{"compound": "spinel magnesium scandium selenide", "method": "r2SCAN+rVV10", "density ρ [g/cm³]": 4.14, "ΔE vs. competing phases [meV atom⁻¹]": 1, "cohesive energy per atom [eV atom⁻¹]": 4.84}
{"compound": "P3Si", "space_group": "Im-3, no. 204", "method": "r2SCAN", "density ρ [g/cm³]": 2.98, "cohesive energy per atom [eV atom⁻¹]": 3.59, "total density of states (TDOS) at EF [per eV per atom]": 0.296}
{"compound": "Ga3Na8P6Rb", "space_group": "Pnma, no. 62", "method": "r2SCAN", "density ρ [g/cm³]": 2.60, "ΔE vs. competing phases [meV atom⁻¹]": -11, "cohesive energy per atom [eV atom⁻¹]": 2.68, "lab value": "Ga3Na8P6Rb (phase not stated): density = 2.58 g/cm³ (single crystal, 200 K, orthorhombic, X-ray density)"}
{"compound": "Ac3Rh2Au2", "space_group": "Cmmm", "method": "r2SCAN", "density ρ [g/cm³]": 11.65, "ΔE vs. competing phases [meV atom⁻¹]": 72, "cohesive energy per atom [eV atom⁻¹]": 4.79, "total density of states (TDOS) at EF [per eV per atom]": 0.64}
{"compound": "CuZnZr2", "space_group": "Fm-3m, no. 225", "method": "r2SCAN", "density ρ [g/cm³]": 7.23, "ΔE vs. competing phases [meV atom⁻¹]": 59, "cohesive energy per atom [eV atom⁻¹]": 4.37}
{"compound": "CaGeN2", "space_group": "Pna2_1, no. 33", "method": "r2SCAN", "density ρ [g/cm³]": 4.31, "ΔE vs. competing phases [meV atom⁻¹]": 9, "cohesive energy per atom [eV atom⁻¹]": 4.68}
{"compound": "Na3AsS4 (sodium tetrathioarsenate)", "space_group": "I-42m, no. 121", "method": "r2SCAN", "density ρ [g/cm³]": 2.10, "cohesive energy per atom [eV atom⁻¹]": 3.10}
{"compound": "Cd2Pd2Ra", "space_group": "I4/mmm, no. 139", "method": "r2SCAN", "density ρ [g/cm³]": 8.93, "ΔE vs. competing phases [meV atom⁻¹]": 21, "cohesive energy per atom [eV atom⁻¹]": 2.82, "total density of states (TDOS) at EF [per eV per atom]": 0.36}
{"compound": "MoRh2Tc", "space_group": "I4/mmm, no. 139", "method": "r2SCAN", "density ρ [g/cm³]": 11.71, "ΔE vs. competing phases [meV atom⁻¹]": 59, "cohesive energy per atom [eV atom⁻¹]": 5.85, "total density of states (TDOS) at EF [per eV per atom]": 0.66}
{"compound": "Li2MoO4·H2O", "space_group": "P21", "method": "PBEsol", "density ρ [g/cm³]": 2.62}
{"compound": "CaMgPd", "space_group": "Pnma, no. 62", "method": "r2SCAN", "density ρ [g/cm³]": 4.23, "ΔE vs. competing phases [meV atom⁻¹]": -22, "cohesive energy per atom [eV atom⁻¹]": 3.23, "total density of states (TDOS) at EF [per eV per atom]": 0.40}
{"compound": "In2MgPd3", "space_group": "P6/mmm, no. 191", "method": "PBEsol", "density ρ [g/cm³]": 8.09, "total density of states (TDOS) at EF [per eV per atom]": 0.30}
{"compound": "CMg2Zr2", "space_group": "P-3m1, no. 164", "method": "r2SCAN", "density ρ [g/cm³]": 4.05, "ΔE vs. competing phases [meV atom⁻¹]": -1, "cohesive energy per atom [eV atom⁻¹]": 4.93, "total density of states (TDOS) at EF [per eV per atom]": 0.51}
{"compound": "As2CaO6", "space_group": "P-31m, no. 162", "method": "r2SCAN+rVV10", "density ρ [g/cm³]": 4.64, "ΔE vs. competing phases [meV atom⁻¹]": -96, "cohesive energy per atom [eV atom⁻¹]": 4.82}
{"compound": "Ge3Hg3O17Si5", "space_group": "P1, no. 1", "method": "r2SCAN", "density ρ [g/cm³]": 4.15, "cohesive energy per atom [eV atom⁻¹]": 5.19}
{"compound": "AgGeSc", "space_group": "P6_3mc, no. 186", "method": "BEEF-vdW", "density ρ [g/cm³]": 6.43, "total density of states (TDOS) at EF [per eV per atom]": 0.18}